Computed values

## GaBN2 in No. 160, under 20 GPa pressure
DFT-r2SCAN results
mh* (harmonic average over directions): 0.609 m_0

## Zn2Hg3PbS6 in No. 156
PW91 results
remark: doubtful: the gap is so narrow that the bands may be inverted
mh* (harmonic average over directions): 0.252 m_0

## Sn2GeSiO8 in R3m
DFT-PBE results
mh* (harmonic average over directions): 2.908 m_0

## ordered ZnSi0.75Ge0.25N2 in No. 1
DFT-PBEsol results
remark: doubtful
mh* (harmonic average over directions): 1.652 m_0